Computed values

| Formula | Space group | Case | Method | Remark | Typical distance from F to the nearest F [Å] | Typical distance from F to the nearest W [Å] | Typical distance from W to the nearest W [Å] |
|---|---|---|---|---|---|---|---|
| W (wolfram) | Im-3m, No. 229 | randomly distributed substitutional F on W sites, 3.0 defects per 100 lattice sites | DFT-PBEsol | many defects may have changed form on relaxing | 5.56 | 2.21 | 2.70 |